{"formula": "Sb2TeBr", "sg": "R-3m", "case": "(0001) surface", "xc": "r²SCAN+rVV10", "surface formation energy [J/m²]": 0.1}
{"formula": "Na3Mg2SbS6", "sg": "C2/m", "case": "(131) surface", "xc": "r²SCAN", "surface formation energy [J/m²]": 0.4}
{"formula": "BiAsO4", "sg": "I41/a", "case": "(101) surface", "xc": "r²SCAN", "surface formation energy [J/m²]": 0.6}
{"formula": "AlZn2AgO4(213)", "sg": "I-42m", "xc": "r²SCAN", "remark": "may be polar", "surface formation energy [J/m²]": 1.2}
{"formula": "UPb2CaO6(10-1)", "sg": "P2_1/c", "xc": "r²SCAN", "surface formation energy [J/m²]": 0.6}
{"formula": "Nb2ZrZnO8(11-1)", "sg": "P2", "xc": "r²SCAN", "surface formation energy [J/m²]": 1.1}
{"formula": "Pb2Ni2NbSc(11-20)", "sg": "R3m", "case": "ISPIN = 1", "xc": "r²SCAN", "surface formation energy [J/m²]": 1.7}
{"formula": "Zn2MgAs2(20-21)", "sg": "P-3m1", "xc": "r²SCAN+rVV10", "surface formation energy [J/m²]": 0.7}